First-principles data

the SiHCl3 adsorbate on the Si termination of CoSi2(111) with an existing CO adlayer (3.6 CO nm⁻²) (1.12 nm² cell) was studied in RPBE//rev-vdW-DF2 (remark: the same calculation in rev-vdW-DF2 missed its lab check on clean surfaces), where its binding energy to the surface (negative if bound) equals 0.35 eV and its adsorption energy difference from the bare surface (positive if weaker) equals 0.13 eV.

zinc blende AlN with In on 12.5% of the cation sites and Y on 12.5% of the cation sites (stress-free, one quasi-random Al36In6Y6N48 cell) was studied in r²SCAN+rVV10, where its V per cation equals 23.51 Å^3.

MoTe2 (2H polytype, P63/mmc) containing 5.4×10²⁰ Br atoms per cm³ on 2.08% of its Te lattice sites (bulk layered crystal, periodic array of neutral dopants, at the undoped r2SCAN+rVV10 lattice, site symmetry m, no spin-orbit coupling) was studied in TASK on r²SCAN+rVV10 geometries (remark: not checked against measurements; another form is close in energy, and other methods may prefer it), where its calculated mean energy of the in-gap dopant band (majority spin, VBM = 0) equals 0.68 eV, its calculated E_min − E_VBM for the majority-spin impurity band in the gap equals 0.56 eV, its calculated in-gap IB maximum, E_max − E_v (majority spin) equals 0.74 eV, its occupancy of the majority-spin in-gap impurity band equals 100 %, its percentage bromine character of the dopant-induced in-gap band in the majority spin channel equals 3 % and its contribution of the atoms neighboring Br to the majority-spin in-gap impurity band equals 58 %.

Interstitial W in Ge4SSe3 (P-1, No. 2) (an ordered alloy) was studied in hybrid DFT (HSE06), where its nearest-neighbour W–S distance, charge state -3 equals 2.37 Å.

Within DFT (r2SCAN), an O atom (bonded to 1 Ga and 2 Zn; 2.37 Å from the defect) at an O vacancy holding one H (charge +1; as H on metal; the missing O was bonded to 2 Ga and 2 Zn; nearest metals Ga at 1.7 Å, Ga at 2.2 Å, Zn at 2.5 Å, Zn at 2.5 Å and Zn at 2.9 Å) in amorphous oxide of Ga and Zn in the atomic ratio 2:1 (remark: not checked against measurements; a learned potential made the glass; without the cell's charged background, about 0.2 eV higher per unit of positive charge; with the core hole its sign may differ) is found to have an initial-state contribution to the O 1s binding energy shift from the average over O atoms in the defect-free film of -0.11 eV and an O 1s binding energy shift in the initial-state approximation, relative to the same atom without the defect of 0.52 eV.

Within DFT (PBEsol), Mg segregated at the Σ3 (112)[1-10] symmetric tilt grain boundary in fcc Ir (one solute atom per 0.72 nm²) (remark: only its sign in r2SCAN was checked against measurements) is found to have a Rice-Wang ΔW_sep per solute, most favorable free-surface site on either side of the fracture (< 0 embrittling) of -1.48 eV.

a single Cl atom with free-standing divacancy-containing graphene was studied in transition-state theory on r²SCAN+rVV10 (remark: not checked against measurements; bonds of the sheet break open; rough, by a factor of ten or more; no tunnelling), where its log10 of the jump frequency in s⁻¹ from the landing site over the through-membrane barrier at 25 °C equals -12.3, its log₁₀ of the TST pre-exponential factor in s⁻¹ for through-sheet crossing from the landing site, 25 °C equals 11.9, its log10 of the jump frequency in s⁻¹ from the landing site over the through-membrane barrier at 400 °C equals 1.2 and its log₁₀ of the TST pre-exponential factor in s⁻¹ for through-sheet crossing from the landing site, 400 °C equals 11.9.

Within DFT (r2SCAN), a Ga atom (bonded to 4 O; 3.60 Å from the defect) at an O vacancy (charge 0; the missing O was bonded to 1 Ga and 3 Zn; nearest metals Zn at 1.7 Å, Zn at 1.7 Å, Zn at 1.9 Å, Ga at 2.1 Å and Ga at 3.3 Å) in amorphous indium gallium zinc oxide with an atomic ratio of In:Ga:Zn = 1:3:6 (remark: not checked against measurements; a learned potential made the glass; with the core hole its sign may differ) is found to have an initial-state contribution to the Ga 1s binding energy shift from the average over Ga atoms in the defect-free film of -0.25 eV and a Ga 1s binding energy shift in the initial-state approximation, relative to the same atom without the defect of 0.05 eV.

Within LAK on r²SCAN geometries, an O atom (bonded to 3 In and 2 Zn; to 3 In and 1 Zn without the defect; 2.75 Å from the defect) at an O vacancy (charge 0; the missing O was bonded to 2 In and 2 Zn; nearest metals Zn at 1.4 Å, In at 1.8 Å, Zn at 1.9 Å, In at 2.5 Å and In at 3.5 Å) in amorphous indium gallium zinc oxide with an atomic ratio of In:Ga:Zn = 2:1:3 (remark: such values missed their lab check; a learned potential made the glass) is found to have a ¹⁷O quadrupolar coupling constant C_Q of 2.07 MHz.

Within DFT (r2SCAN), an O atom (bonded to 3 Ga; 2.71 Å from the defect) at an O vacancy with two H 3.5 and 4.1 Å away (charge 0; as two H on metals; the missing O was bonded to 1 In and 2 Ga; the metals nearest to the vacant site are Ga at 2.0 Å, In at 2.0 Å, Ga at 2.3 Å, In at 3.0 Å and In at 3.5 Å) in amorphous oxide of In and Ga in the atomic ratio 1:2 (remark: such values missed their lab check; a learned potential made the glass) is found to have a ¹⁷O quadrupolar coupling constant C_Q of 4.87 MHz and an EFG tensor asymmetry of 0.38.

Within rev-vdW-DF2, CH3CHCH2* → CH2CHCH2* + H* on Pt(111) (remark: not checked against measurements) is found to have a ΔE_rxn (species adsorbed separately) of -0.16 eV.

O diffusion along the coincidence interface of Rh(111) with N-terminated WC-type TaN(0001) (matched at 16:13 surface cells, rotated by 13.9°, TaN strained by 1.5% and 1.5%) was studied in RPBE (remark: the same calculation in r2SCAN missed its lab check; an idealized interface), where its activation energy for diffusion along [-101] (including any defect formation energy) equals 2.25 eV, its activation energy for diffusion along [1-21] (including any defect formation energy) equals 2.25 eV, its activation energy in the easiest direction minus the bulk value equals 0.92 eV and its lowest grain-boundary diffusion activation energy relative to bulk, including the segregation energy equals -0.59 eV.

the gas-phase dissociative ionization e⁻ + W(NMe2) → W + NMe2⁺ (rearranged) + 2 e⁻ was studied in r²SCAN-D4//ωB97X-D3(BJ) (remark: not checked against measurements; includes a large, rough spin-orbit shift; a ground state's spin is unsure), where its thermodynamic threshold (T = 0 K) equals 9.00 eV.

The adsorbed product of the step O-SiH2(NEt2)* + H2O → O-SiH2(OH)* + HNEt2 (earlier: SiH2(NEt2)2 binds at O-H and loses NEt2 as HNEt2) on (-111)-oriented monoclinic HfO2 after surface hydroxylation (2.3 × 10¹⁴ terminal and 2.3 × 10¹⁴ bridging OH groups/cm²) (coverage 0.76 per nm²) was studied in r²SCAN on r²SCAN+rVV10 geometries (remark: the product may have lower forms), where its change in vacuum level on adsorption (after minus before) equals -0.02 eV.

Within PBEsol on HSE06 geometries, a substitutional S impurity at the N site paired with a Ga vacancy in GaN (charge 0, spin 1, about C1 symmetry, nucleus: Ga with 4 N at 1.93 to 1.96 Å, 1.93 Å from the atom with the most spin, the higher in isotropic coupling's size of 2 such) is found to have a C_Q(⁶⁹Ga) of 9.30 MHz and a ∫(ρ↑ − ρ↓) dV over the atom's Voronoi cell of -0.003 electrons.

Within DFT (PBEsol), AlAs (F-43m, No. 216) (in shear on (110) along [001], other stresses relaxed) is found to have a true shear stress at a shear strain of 21% of 10.8 GPa, a true shear stress at a shear strain of 24.5% of 12.3 GPa, a true shear stress at a shear strain of 26.2% of 13.0 GPa and a true shear stress at a shear strain of 26.7% of 13.1 GPa.

A C atom (bonded to 3 H and C; one of 2 alike) of intact adsorbed iPrOH on fluorinated wurtzite ZnO(10-10) slab, 11.9 F per nm² (coverage 0.75 per nm²) was studied in r²SCAN+rVV10 (remark: the surface is metastable, as it has a lower form; a bond of the surface opens), where its C-H bond distance equals 1.09 Å, its bonded C–C distance equals 1.51 Å and its z − z(top heavy atom of the adsorbate-free surface) equals 1.9 Å.

Within BEEF-vdW on rev-vdW-DF2 geometries, an ordered monolayer of the phosphonic acid C10H6F17O3P (R-PO(OH)2 → RPO3H* + ½ H2, R = 1H,1H,2H,2H-perfluorodecyl) on bare WC(0001), ending in W (2.73 molecules per nm², 1 per cell) (remark: this kind of calculation missed its lab check; such changes were mostly too negative) is found to have a ΔWF upon coating of -0.47 eV.

Within DFT (r2SCAN), B on C's site next to a vacancy of C in C (Fd-3m) (net spin 2 μB at charge -1 and 1 μB at charge -2) (remark: the pair isn't bound at some charges; such values missed their lab check) is found to have a structural relaxation energy of the q = -1 state from the atomic positions of the q = -2 state of 0.17 eV, a Huang–Rhys factor on the q = -1 potential energy surface, starting from the q = -2 structure of 2.5, an effective phonon energy ħΩ in charge state -1, along the -1/-2 configuration coordinate of 67 meV, a structural relaxation energy of the q = -2 state from the atomic positions of the q = -1 state of 0.15 eV, a Huang–Rhys factor on the q = -2 potential energy surface, starting from the q = -1 structure of 2.4 and an effective phonon energy ħΩ in charge state -2, along the -1/-2 configuration coordinate of 61 meV.

An O atom (in C2H7O2Si; bonded to C and Si; accepting an H bond from O) of the adsorbed product of the step O-SiMe(OMe)2* + H2O → O-SiMe(OH)(OMe)* + MeOH (earlier: SiMe(OMe)3 binds at O-H and loses OMe as MeOH) on amorphous SiO2 with 4.1 OH groups/nm² (coverage 0.69 per nm²) was studied in PBEsol ΔSCF on r²SCAN+rVV10 geometries (remark: its lab check passed, but had no case like this; one small patch, and a learned potential made the glass; the surface is metastable, as it has a lower form; the product may have lower forms), where its BE(O 1s) relative to E_vac of the surface prior to adsorption (single-line experimental calibration) equals 538.31 eV and its O 1s binding energy shift relative to the substrate peak equals 0.15 eV.

An O atom (neighbours In at 2.05 Å (which has 5 O), Zn at 2.05 Å (4 O), Zn at 2.06 Å (4 O), In at 2.16 Å (5 O); 2.5 Å from the defect) at an O vacancy (charge +2; the missing O was bonded to 2 In and 2 Zn; nearest metals In at 2.3 Å, In at 2.5 Å, Zn at 2.5 Å, Zn at 2.7 Å and Zn at 2.8 Å) in amorphous In-Ga-Zn oxide (In:Ga:Zn = 5:1:3) was studied in r²SCAN ΔSCF (remark: not checked against measurements; a learned potential made the glass; includes a lasting rearrangement of the glass; without the cell's charged background, about 0.2 eV higher per unit of positive charge), where its O 1s XPS binding energy shift vs. the mean over O atoms in the defect-free film equals 0.86 eV.

Within DFT (r2SCAN), a near-interface H_i at the In0.5Ga0.5As(110)/Al2O3 interface (0.3 Å into the amorphous Al2O3 from interface 2, the lower (110) face of In0.5Ga0.5As against Al2O3, bonded to 1 As at charge +1, bonded to 1 As at charge -1) (remark: one site in one model; one charge is only metastable; the same calculation in HSE06 missed its lab check) is found to have a (+1/0) charge transition level above the VBM of In0.5Ga0.5As of 0.39 eV.

An O atom (of a hydroxyl; neighbours Ga at 2.05 Å (which has 5 O), Zn at 2.15 Å (4 O), In at 2.33 Å (5 O); H at 0.972 Å; 0.97 Å from the defect) at interstitial H (charge +1; as a hydroxyl; nearest metals Ga at 2.4 Å, Zn at 2.6 Å, In at 2.7 Å, Ga at 3.2 Å and Zn at 3.3 Å) in amorphous InGaZnO4 of low density (4.75 g/cm³) (1 eV broadening, energy scale calibrated to ZnO's measured peak) was studied in r²SCAN with half a core hole (remark: such values missed their lab check; a learned potential made the glass; includes a lasting rearrangement of the glass), where its O K-edge absorption onset at a cross section of 0.25 Mb equals 533.61 eV, its normalized first moment of the O K-edge XAS spectrum over 528–548 eV equals 539.83 eV, its O K-edge XANES peak energy (peak 1 of 3) equals 537.0 eV, its energy position of oxygen K-edge XANES peak 2 of 3 equals 539.0 eV and its position of the 3rd of 3 oxygen K-edge X-ray absorption peaks equals 544.1 eV.

The reaction Ge-O + NH3 → Ge-NH2 + H-O of one molecule with one Ge-O bond in a-GeO2 (at one 1.76 Å bond picked as typical, with the attacked Ge bonded to O at 1.76, O at 1.76, O at 1.76 and O at 1.77 Å, and the leaving O to 2 Ge at an angle of 126° to the bond, in the product) was studied in r²SCAN+rVV10 (remark: a learned potential made the glass; other bonds change too), where its net Bader charge of the germanium atom under attack equals 2.40 e, its atoms-in-molecules (AIM) net charge of the leaving oxygen equals -1.27 e, its Bader effective charge of the N atom originating from the molecule equals -1.38 e and its partial charge (Bader) on the transferred H equals 0.64 e.

Within DFT (r2SCAN), a substitutional Na impurity at the Al site in AlGa3P4 (P-43m, No. 215) (an ordered alloy) (remark: the spin is unsure) is found to have a no. of unpaired electrons for defect charge +4 of 0.0, a no. of unpaired electrons for defect charge +2 of 0.0, a no. of unpaired electrons for defect charge +1 of 3, a no. of unpaired electrons for defect charge 0 of 2, a no. of unpaired electrons for defect charge -1 of 1 and a no. of unpaired electrons for defect charge -2 of 0.0.

Within HSE06 ΔSCF on r²SCAN+rVV10 geometries, an F atom (bonded to In of the surface) of reacted NF3 (split into N (on In and P), 2 × F (on P) and F (on In)) on clean InP(110) (coverage 0.68 per nm²) (remark: its lab check passed, but had no case like this; other products may be lower) is found to have a BE(F 1s) relative to E_vac of the surface prior to adsorption (single-line experimental calibration) of 687.55 eV.

Within rev-vdW-DF2, a single V atom adsorbed on the bare Ta-terminated θ-TaN(0001) surface (remark: the same calculation in r2SCAN+rVV10 missed its lab check on metal adatoms) is found to have an adsorption energy referenced to the isolated gas-phase atom (negative if bound) of -4.893 eV.

cobalt interstitial in amorphous Na2Si2O5 (charge +3, mean over cells' lowest sites) was studied in DFT (r2SCAN) (remark: a learned potential made the glass), where its Bader charge of Co equals 1.65 e and its net spin moment equals 4 μ_B.

Within PBEsol ΔSCF on r²SCAN geometries, a substitutional Ca impurity at the La site paired with a substitutional N impurity at the O site in rhombohedral AlLaO3 (R-3c, No. 167) (charge +2, atom: Ca with 1 N at 2.29 Å, 9 O at 2.34 to 2.87 Å and 1 Al at 2.88 Å, part of the defect) (remark: such values missed their lab check, which had only other elements) is found to have a Ca 2p core-level shift with respect to Ca_La in the -1 charge state of -0.51 eV.

Within r²SCAN+rVV10, Ba:Hf0.75Zr0.25O2 in the antipolar Pbca phase, 6.25 cation% Ba, with compensating V_O on 3.12% of O sites (stress-free, one quasi-random Hf23Zr7Ba2O62 cell) is found to have an effective coordination number around Ba of 7.1, a mean interatomic distance from Ba to its bonded neighbors of 2.627 Å, an effective coordination number around Hf of 6.6, a mean interatomic distance from Hf to its bonded neighbors of 2.125 Å, an effective coordination number around Zr of 6.4 and a mean interatomic distance from Zr to its bonded neighbors of 2.145 Å.

Within PBEsol ΔSCF on r²SCAN+rVV10 geometries, a surface Mg atom (bonded to 5 O, and to F of the adsorbate; 0.1 Å above the adsorbate-free surface's top heavy atom; one of 4 alike) beside intact adsorbed MoF6 on clean MgO(100) (coverage 0.71 per nm²) (remark: its lab check passed, but had no case like this; a bond of the surface opens) is found to have a Mg 2p3/2 binding energy shift relative to the substrate peak of 0.73 eV.

The reaction Si-O + CH3OH → Si-OCH3 + H-O of one molecule with one Si-O bond in amorphous carbon-doped silicon oxide (SiCOH) with a methyl/Si molar ratio of unity (represented by Si22C22O33H66) (at one 1.63 Å bond picked for a low product, with the attacked Si bonded to 4 O, and the leaving O to 2 Si at an angle of 128° to the bond) was studied in r²SCAN on r²SCAN+rVV10 geometries (remark: the same calculation in r2SCAN+rVV10 missed its lab check on reaction energies; the glass is a bond-switching model), where its E(product) − E(empty glass) − E(free molecule) equals -0.15 eV.